DFT results

[r2SCAN meta-GGA] Ba2MgCu2 in R-3m, (0001) face (remark: on (0001), with the saddle 1.74 eV below the gas): CO2 dissociation barrier starting from the gas-phase molecule at the r2SCAN level = 0.00 eV